Computed values

r²SCAN+rVV10//rev-vdW-DF2 run on the reaction Ru(acac)2(CO)2* + O* → Ru(CH3C(O)CHC(CH2)O)(acac)(CO)2* + OH* on Ru(10-15), acac: acetylacetonate (remark: the same calculation in rev-vdW-DF2 missed its lab check; a lower path, on which other bonds change too, may exist) finished: activation barrier from the separately adsorbed reactants = 1.41 eV
optB88-vdW//rev-vdW-DF2 run on the reaction H2O* + F* → HF* + OH* on Cu(111) (remark: the same calculation in rev-vdW-DF2 missed its lab check; a lower minimum lies just before the saddle; the top lies below the separated reactants or products) finished: activation barrier from the separately adsorbed reactants = 0.25 eV
RPBE//rev-vdW-DF2 run on the reaction MoCl5* + Si* → MoCl4* + SiCl* on Si-terminated hexagonal MoSi2(10-11) (remark: the surface itself rearranges) finished: activation barrier from the separately adsorbed reactants = 1.05 eV
optB88-vdW//rev-vdW-DF2 run on the reaction CHCHCHCHCCHC* + O* → CCHCHCHCCHC* + OH* on Ni(111) (remark: the same calculation in rev-vdW-DF2 missed its lab check) finished: activation barrier from the separately adsorbed reactants = 1.23 eV
rev-vdW-DF2 run on reaction Rh(CH2CHCHCH2)(Cp)* + O* → Rh(CH2CHCHCH2)* + cyclo[CH(O)CHCHCHCH]* on Rh(111) (remark: this method missed its lab check; a lower path, on which other bonds change too, may exist; only an estimate, as no saddle converged) finished: activation barrier from the separately adsorbed reactants = 1.50 eV
RPBE//rev-vdW-DF2 run on reaction WH2Cp2* + O* → WH2(cyclo[CCHCHCHCH])(Cp)* + OH* on W(110) (remark: the barrier may be far too high, as the path may not begin at the reactant's lowest pose) finished: activation barrier from the separately adsorbed reactants = 1.96 eV
rev-vdW-DF2 run on the reaction Ti(N(CH3)2)2Cl* + AlH(CH3)2Cl* → Ti(N(CH3)2)2(CH3)Cl* + AlH(CH3)Cl* on Al-terminated Al3Ti(110) (remark: this method missed its lab check) finished: activation barrier from the separately adsorbed reactants = 0.87 eV
rev-vdW-DF2 run on reaction NH2* + O* → NH* + OH* on the Al/Ni-terminated NiAl(110) surface (remark: this method missed its lab check; a lower minimum lies just before the saddle) finished: activation barrier from the separately adsorbed reactants = 1.03 eV
RPBE//rev-vdW-DF2 run on elementary step Al(C2H5)3* + RuCl4* → Al(C2H5)3Cl* + RuCl3* on Al-terminated RuAl(100) (remark: close to its periodic image, so may depend on the cell's size; only an estimate, as no saddle converged) finished: activation barrier from the separately adsorbed reactants = 0.55 eV
r²SCAN+rVV10//rev-vdW-DF2 run on elementary step Mo(CH2CHCHCH2)* + O* → Mo(CH2CHCCH2)* + OH* on Mo(110) (remark: the same calculation in rev-vdW-DF2 missed its lab check) finished: activation barrier from the separately adsorbed reactants = 1.88 eV
r²SCAN+rVV10//rev-vdW-DF2 run on the reaction RhCl3* + AlCl2* → AlCl3* + RhCl2* on Al/Rh-terminated RhAl(110) (remark: the same calculation in rev-vdW-DF2 missed its lab check; the path may rise further; only an estimate, as no saddle converged) finished: activation barrier from the separately adsorbed reactants = 0.39 eV
optB88-vdW//rev-vdW-DF2 run on reaction TiI4* + SiH3* → TiI3* + SiH3I* on Si-terminated C49-TiSi2(021) (axes a < c < b) (remark: the same calculation in rev-vdW-DF2 missed its lab check; the surface itself rearranges; further bonds break past the saddle) finished: activation barrier from the separately adsorbed reactants = 1.59 eV
rev-vdW-DF2 run on formation of HN(CH3)2* and Al* from Al(N(CH3)2)* and H* on the Al/Sc-terminated (111) surface of Al3Sc (remark: this method missed its lab check; the saddle is only one stage's, and another may be higher; a lower path, on which other bonds change too, may exist; DFT didn't follow the whole path) finished: activation barrier from the separately adsorbed reactants = 1.43 eV
RPBE//rev-vdW-DF2 run on the reaction Ir(cod)(Cp)* + O* → Ir(cyclo[CCHCHCHCH])(cod)* + OH* on Ir(211), cod: 1,5-cyclooctadiene finished: activation barrier from the separately adsorbed reactants = 1.07 eV
rev-vdW-DF2 run on reaction of adsorbed Si2H6 with adsorbed Cl to form adsorbed SiH3SiH2 and adsorbed HCl on the Si-terminated (111) facet of NiSi2 (remark: this method missed its lab check) finished: activation barrier from the separately adsorbed reactants = 1.39 eV
RPBE//rev-vdW-DF2 run on the reaction MoCl2* + H* → MoCl* + HCl* on Si-terminated Mo5Si3(110) (remark: only an estimate, as no saddle converged) finished: activation barrier from the separately adsorbed reactants = 1.56 eV
r²SCAN+rVV10//rev-vdW-DF2 run on elementary step NbCl5* + SiH3* → NbCl4* + SiH3Cl* on Si-terminated NbSi2(10-12) (remark: the same calculation in rev-vdW-DF2 missed its lab check; only an estimate, as no saddle converged; further bonds break past the saddle) finished: activation barrier from the separately adsorbed reactants = 1.58 eV
RPBE//rev-vdW-DF2 run on reaction Pt(MeCp)* + H* → Pt* + MeCpH* on Pt(111), MeCpH: 1-methylcyclopentadiene finished: activation barrier from the separately adsorbed reactants = 1.96 eV
optB88-vdW//rev-vdW-DF2 run on conversion of Si3H8* + F* into SiH3SiH2SiH2* + HF* on the Si-terminated PtSi(011) slab (bulk cell with b < a < c) (remark: the same calculation in rev-vdW-DF2 missed its lab check; only an estimate, as no saddle converged) finished: activation barrier from the separately adsorbed reactants = 1.95 eV
rev-vdW-DF2 run on the reaction H2O* + Cl* → HCl* + OH* on Co/Si-terminated CoSi(100) (remark: this method missed its lab check; only an estimate, as no saddle converged; the top lies below the separated reactants or products) finished: activation barrier from the separately adsorbed reactants = 0.51 eV
RPBE//rev-vdW-DF2 run on the reaction SiH4* + Cl* → SiH3* + HCl* on Si-terminated TaSi2(10-12) (remark: only an estimate, as no saddle converged) finished: activation barrier from the separately adsorbed reactants = 1.56 eV
r²SCAN+rVV10//rev-vdW-DF2 run on the reaction Ir(CO)3* + AlH3Cl* → IrH(CO)3* + AlH2Cl* on Al/Ir-terminated IrAl(110) (remark: the same calculation in rev-vdW-DF2 missed its lab check; a bond is so stretched that an adsorbate may be little more than its pieces) finished: activation barrier from the separately adsorbed reactants = 0.83 eV
rev-vdW-DF2 run on NiCl2* + Si* → NiCl* + SiCl* on δ-Ni2Si(100) (Ni termination, b < a < c) (remark: this method missed its lab check; the surface itself rearranges; the saddle is only one stage's, and another may be higher; DFT didn't follow the whole path) finished: activation barrier from the separately adsorbed reactants = 0.25 eV